Compound & Symmetry & Functional & Mean atomic volume [Å³/atom] \\
\hline
CsCl3 & R-3m & PET-OMat-S (machine-learned potential) & 35.2 \\